Simulation summary

r2SCAN on HSE06 geometries predicts that the vacancy-O pair (V$_{\mathrm{Ga}}$–O$_{\mathrm{P}}$) in zinc-blende GaP (charge -1, spin 1/2, about C1 symmetry, nucleus: P with 3 Ga at 2.33 to 2.37 Å, with the most spin) (remark: the isotropic part lacks core polarization) has a ³¹P Fermi contact hyperfine constant of 533 MHz and a dipolar ³¹P hyperfine coupling T (A∥ = A$_{iso}$ + 2T) of 122 MHz.